DFT results

We ran rev-vdW-DF2 on a sheet of γ-GaSe (R3m) (4 layers) and found that its mean nearest-neighbor separation is 2.469 Å, its vertical height h between the lowest and highest atoms is 28.97 Å and its mean interlayer distance is 8.052 Å.
We ran GGA-PBEsol on a (001)-oriented C3HfTa2 surface (I4/mmm) (6.7 Å film) and found that its mean nearest-neighbor separation is 2.177 Å, its extent of the slab's atomic coordinates along the surface normal is 4.629 Å and its shortest interatomic distance is 2.101 Å.
When a (11-20)-oriented CdS4Zn3 surface (P3m1) (3.9 Å film) is calculated with GGA-PBE, the mean nearest-neighbor separation is 2.291 Å, the extent of the slab's atomic coordinates along the surface normal is 2.649 Å and the shortest interatomic distance is 2.261 Å.
We ran GGA-PBEsol on a (010)-oriented GaInN2 surface (Pmc21) (5.8 Å film) and found that its mean nearest-neighbor separation is 1.953 Å, its extent of the slab's atomic coordinates along the surface normal is 3.759 Å and its shortest interatomic distance is 1.914 Å.